First-principles data

- wurtzite GaN (P63mc), Mg on Ga's site next to Si on Ga's site, charge 0, C1 symmetry, local vibrational mode: the 7th highest of 9, in a phonon gap: r²SCAN angle between the c axis and the displacement of the defect Si atom 78 °